First-principles data

formula & space group & method & result \\
\hline
MoSeTe & P$\bar{3}$m1, #164 & rev-vdW-DF2 & volume 23.5 Å³/atom \\
Ti$_6$PdSb$_2$ & P$\bar{6}$2m, #189 & HSE & volume 17.7 Å³/atom \\
CuRb4KO2Se & P4/mmm, no. 123 & PBEsol+U & m$_e$* 0.45 m0 \\
CaSi2 & P4332 & r²SCAN & v$_L$ (polycrystal) 6.474 km s⁻¹; isotropic aggregate V$_S$ 3.241 km s⁻¹; Debye temperature (elastic) 389.8 K \\